With r2SCAN, we obtain for NaFeIO6 (P312) an O quadrupolar coupling magnitude of 7.94 MHz and a highest ν_NQR(O) of 2.30 MHz.